First-principles data

Rh-In compound Rh5In6 (Immm), (001) facet, 20.3-Å-thick slab by DFT-HSE06 -> theoretical band gap 0.00 eV
Fe-Pt compound Fe7Pt (Im-3m) by DFT-r2SCAN -> lattice constant a 5.822 Å
TiTa2V3C3 (P3m1) by optB88-vdW (remark: doubtful: it includes the strain energy of another functional's geometry) -> energy of formation -0.58 eV per atom
manganese iron fluoride MnFe2F8 (I-42m), (101) facet, 8.7-Å-thick slab by HISS (remark: not the ground state) -> largest spin moment on one atom 4.409 μB